DFT results

* CoIrGeSi₃ (No. 160): DFT (PBEsol) energy of formation -0.45 eV/atom
* Tl₂Cu₂TiSe₄ (No. 12): HSE06 hybrid DFT (remark: doubtful: it includes the strain energy of another functional's geometry) energy of formation -0.67 eV/atom